Calculated properties

the reaction CH2NC* → CH2* + CN* on Al/Cu-terminated η2-CuAl(001) (axes b < c < a)
functional: rev-vdW-DF2
N-C distance in the transition state (breaking bond): 2.19 Å
magnitude of the transition state's imaginary frequency (rigid slab): 320 cm-1
net Bader charge on the adsorbate in the transition state: -1.77 e
zero-point correction to the forward barrier: -0.13 eV